DFT results

## rocksalt NbC in Fm-3m, no. 225, +5.4% shear strain between [110] and [001]
sX-LDA results
calculated VBM–CBM gap: 0.00 eV
measured: unstrained NbC (NaCl type, Fm-3m): band gap 0 eV (a metal, no gap)

## CdSrBaAs2 in Cmc2_1, no. 36
HSE06 results
calculated VBM–CBM gap: 1.24 eV

## Ca2MgAl6C6 in P-31m
PBEsol results
B0: 132 GPa

## HgAg2GeSSe3 in Cm, no. 8, +1% biaxial strain in the (001) plane, other dimensions held
PET-OMAD-S (machine-learned potential) results
remark: without LO-TO splitting
highest phonon wavenumber at q = 0 (without LO–TO splitting): 327 cm⁻¹

## Mg2BN2I in C2/c, no. 15
PBEsol+SOC results
formation energy from the elements: -1.01 eV/atom

## KF in Fm-3m, no. 225, -0.8% biaxial strain in the (111) plane
r²SCAN results
lowest zone-centre optic mode frequency (negative when imaginary): 200.7 cm⁻¹

## InBiS3 in R-3, no. 148
MACE-MPA-0 (machine-learned potential) results
B0: 63 GPa

## InZnAsSe in R3m, no. 160, -1% biaxial strain in the (0001) plane
MACE-MPA-0 (machine-learned potential) results
strain energy per atom: 1.830 meV per atom
mean in-plane normal stress in the tension-positive convention: -1.105 GPa

## BiNa2Cs in Fm-3m, no. 225
HSE06 results
formation energy from the elements: -0.39 eV/atom

## KZnSb in P4/nmm
PBEsol results
Voigt–Reuss–Hill shear modulus: 13.58 GPa
E_Hill: 34.65 GPa
C11: 51.06 GPa
C12: 19.12 GPa
C13: 15.54 GPa
C33: 34.69 GPa

## beta-MoB in Cmcm, +1.2% biaxial strain in the (100) plane
PBEsol results
lowest zone-centre optic mode frequency (negative when imaginary): 202.9 cm⁻¹

## Rh4Mg3CaN4 in I4/mmm, no. 139
PBEsol results
mean atomic volume: 13.0 Å3/atom

## Zn2Ag3CuY in Fmm2, no. 42
PBEsol results
density of electronic states g(E) within roughly 0.4 eV on either side of the Fermi level: 0.423 states/eV per atom
Voigt–Reuss–Hill shear modulus: 28.42 GPa
E_Hill: 78.22 GPa
ω_max(Γ) of the simulation cell: 227.0 cm⁻¹
YCu4Zn2–YAg4Zn2 mixing energy (I4/mmm endmembers as reference): 14.61 meV per atom
Voigt-Reuss-Hill Poisson ratio ν_VRH: 0.376

## Li2Sr2SSeF2 in P4mm, no. 99
r²SCAN results
ε(0): 10.0

## Mg5InSi in P4/mmm
SCAN+rVV10 results
calculated VBM–CBM gap: 0.00 eV

## ZnCu2SiS2Se2 in Fmm2, no. 42
PBEsol results
lowest zone-centre optic mode frequency (negative when imaginary): 68.77 cm⁻¹

## SnZnCu2S4 in I-4, no. 82, -2.4% biaxial strain in the (001) plane
BEEF-vdW results
strain energy per atom: 6.074 meV per atom
mean in-plane normal stress in the tension-positive convention: -1.911 GPa

## rutile-type ZrO2, +2% biaxial strain in the (001) plane
HSE06+BSE results
ground-state direct-exciton binding energy: 0.425 eV
index of refraction at 589 nm (excitons included): 2.269
measured: unstrained ZrO2 (phase not stated): refractive index 2.19 (average index)

## PtTe in R-3m, no. 166, +2.4% uniaxial strain along [1-100]
rVV10 results
lowest zone-centre optic mode frequency (negative when imaginary): 78.47 cm⁻¹

## Y2S3 in Fddd, no. 70
vdW-DF2 results
calculated lowest direct bandgap: 1.929 eV
measured: Y2S3 (monoclinic, P21/m): band gap 2.58 eV

## chalcopyrite SnZnP2 in I-42d, no. 122, at 3 GPa
r²SCAN results
unit-cell parameter a: 5.577 angstrom
unit-cell edge length c: 11.19 angstrom
crystal density: 4.697 g/cc
average nearest-neighbor distance ⟨dNN⟩: 2.383 angstrom
d_min(P–first shell): 2.346 angstrom
longest P–neighbour distance in the first coordination sphere: 2.493 angstrom
measured: SnZnP2 (chalcopyrite, I-42d) at ambient pressure: a = 5.65, c = 11.3 Å (298 K), density 4.527 g/cm³ (X-ray)

## Sc4In3N7 in Immm
r²SCAN results
lowest zone-centre optic mode frequency (negative when imaginary): 87.55 cm⁻¹
lattice thermal conductivity at 300 K, averaged over x, y and z: 11.67 W/m·K
isotropic average of the lattice thermal conductivity tensor at 300 K in the absence of isotopic disorder: 11.68 W/m·K

## β-Cr2N
PET-OMat-S (machine-learned potential) results
formation energy from the elements: -0.44 eV/atom
measured: formation enthalpy -30.5 kcal/mol (298 K)

## In4AlN5 in R3m
PBEsol results
B0: 145 GPa